First-principles data

According to rev-vdW-DF2, the reaction RhCl3* + Si* → RhCl2* + SiCl* on Si-terminated MnP-type RhSi(011) (axes b < a < c) precovered with 12.6 Si per nm² (slab area 1.58 × 10⁻¹⁴ cm² per cell) (remark: the barrier may be too high, as the path starts above the reactants' lowest state; the surface itself rearranges; the layer rearranges into a higher form than its reference, and a lower one may exist; the search may have missed a lower arrangement of the layer; further bonds break past the saddle) has a Rh-Cl bond length in the transition state (breaking bond) of 2.49 angstrom, a chlorine-silicon distance in the activated complex (bond being formed) of 2.83 angstrom, a TS imaginary mode frequency with a frozen slab (absolute value) of 39 1/cm, a net Bader charge of the adsorbate at the transition state of -1.82 e and a change in forward activation energy on including zero-point energy of -0.02 eV.
At the rev-vdW-DF2 level, the reaction RhCl3* → RhCl2* + Cl* on Al/Rh-terminated RhAl(110) precovered with 4.9 C2H5 per nm² (1.01 nm² cell) (remark: the layer rearranges into a higher form than its reference, and a lower one may exist; further bonds break past the saddle) shows a Rh-Cl bond length in the transition state (breaking bond) of 2.81 angstrom, a TS imaginary mode frequency with a frozen slab (absolute value) of 115 1/cm, a net Bader charge of the adsorbate at the transition state of -1.99 e and a change in forward activation energy on including zero-point energy of -0.04 eV.